According to GGA-PBEsol, Pt2IBr3 (space group P1) (biaxially strained by -3% in the (001) plane, cell otherwise fixed) has a lowest optical phonon frequency at Γ (imaginary shown as negative) of 35.48 cm-1. At the PBEsol+SOC level, MoCs2OCl5 (space group I4mm) shows a highest spin moment of any atom of 0.804 μ_B and a magnitude of the largest atomic orbital magnetic moment of 0.034 μ_B.